First-principles data

Calculations on MgZn4O5 in #139 with PET-OMAD-S (machine-learned potential) yield a mean atomic volume of 10 Å^3/atom.

Calculations on Ga2Al4N3As3 in Cm (+0.8% uniaxial strain along [100]) with GGA-PBEsol yield a first-shell N bond distance (max.) of 2.146 angstrom and an average strain perpendicular to the loading direction of -0.246 %.